formula; symmetry; functional; calculated bandgap [eV]
K2ZnZrS4; P2/m; evGW0@r²SCAN; 2.30